First-principles data

When Mo substituting for Al in MgAl2O4 in Cmcm (1 in 12) is calculated with hybrid DFT (HSE06), the length of lattice vector a is 2.800 Å, the b is 9.239 Å, the cell length c is 9.433 Å, the ⟨dNN⟩ (dopant site, 6-fold coordination) is 2.067 Å and the change in cell volume per atom is 2.693 %.
We ran DFT (r2SCAN) on tetragonal Fe2CoPt in I-4m2 and found that its DOS within ~0.4 eV of EF is 0.742 states/eV per atom, its spin polarisation of the electronic states near the Fermi level is -64.83 % and its highest spin magnetic moment among all atomic sites is 3.119 μB.
We ran DFT (PBEsol) on Sr replacing Ba (4-fold site) in monoclinic Ba3YSb3 in C2/c (1 in every 12 substituted) and found that its substitution energy E_sub is 0.1 eV.
When trigonal BaSr2RuSb2O6 in P3m1 is calculated with BLYP (remark: doubtful: it includes the strain energy of another functional's geometry), the energy relative to the composition-weighted average of Ba3RuSb2O6 and Sr3RuSb2O6 in their P-3m1 forms is 2.111 meV per atom.
When the monoclinic LaTiO3(001) surface in C2/m (11.7 Å slab) is calculated with DFT (r2SCAN), the ionisation energy is 2.7 eV.
When a neutral Ge-on-Pt antisite (next to 12 Pt) in cubic Pt7Ge in Fm-3m (calculated in a cell of 32 atoms) is calculated with rev-vdW-DF2, the DOS within ~0.4 eV of EF is 0.904 states/eV per atom.
When Ag replacing Ni in trigonal ScNi2B in P3212 (1 in every 18 substituted) is calculated with DFT (PBEsol), the substitution energy E_sub is 1.6 eV.
We ran hybrid DFT (HSE06) on the rhombohedral AlBN2(11-20) surface in R3m (4.3 Å slab) and found that its nearest-neighbor distance averaged over all atoms is 1.566 Å, its slab thickness between the outermost nuclei is 3.052 Å and its shortest interatomic distance is 1.435 Å.
We ran hybrid DFT (HSE06) on orthorhombic La2Au3Ag in Fmmm and found that its DOS within ~0.4 eV of EF is 0.634 states/eV per atom.
When the tetragonal Zr4N3(100) surface in I4/mmm (4.5 Å slab) is calculated with hybrid DFT (HSE06), the theoretical bandgap energy is 0.0 eV.
When P replacing Ge in scheelite ZrGeO4 (1 in every 10 substituted) is calculated with rVV10, the net μ_spin per cell is 0.996 μB and the highest spin magnetic moment among all atomic sites is 0.255 μB.
We ran DFT (PBEsol) on the (110) surface of HfTiSi4 in F222 (8.4 Å film) and found that its DOS within ~0.2 eV of EF is 0.611 states/eV per atom.
When a two-dimensional (2D) nanosheet of CdI2-type VBr2 in P-3m1 (thickness of 4 layers) is calculated with LDA (VWN) (remark: not the ground state), the total magnetic moment per atom is 1.0 μB per atom.
When CdZnSiGeAs4 in I-4 is calculated with hybrid DFT (HSE06), the theoretical widest band gap in the vicinity of the Fermi level is 1.342 eV and the theoretical E_LUMO − E_HOMO is 1.342 eV.
We ran PET-OMat-S+D3(BJ) (machine-learned potential) on a sheet of W2S2SeTe in Cm (2 layers) and found that its energy of cleavage is 0.6 J/m^2.
When tetragonal RbK2Mn2F7 in I4/mmm is calculated with SCAN+rVV10 (remark: not the ground state), the theoretical widest band gap in the vicinity of the Fermi level is 2.108 eV and the theoretical E_LUMO − E_HOMO is 2.108 eV.